Calculated properties

## LiSmPd2P2 (P-3m1)
PBEsol+DMFT results
largest lasting moment of a d shell in the paramagnet: 0.028 μB
largest instantaneous moment of a d shell: 0.761 μB
mass enhancement of the quasiparticles: 1.018

## YFe₂CoC (P4/mmm)
DFT-PBEsol results
remark: without LO-TO splitting
top optical phonon: 553 cm-1